Computed values

a-InGaZnO4 cooled at a rate of 270 × 10¹² K/s, O atom (of a hydroxyl; neighbours Ga at 1.87 Å (which has 4 O), In at 2.14 Å (6 O); H at 1.022 Å; 1.02 Å from the defect) at interstitial H (charge +1; as a hydroxyl; nearest metals Ga at 2.3 Å, Zn at 2.5 Å, Zn at 2.7 Å, In at 2.8 Å and In at 3.5 Å)
functional: r2SCAN ΔSCF
remark: a learned potential made the glass; includes a lasting rearrangement of the glass; without the cell's charged background, about 0.2 eV higher per unit of positive charge
O 1s XPS binding energy shift vs. the mean over O atoms in the defect-free film: 0.91 eV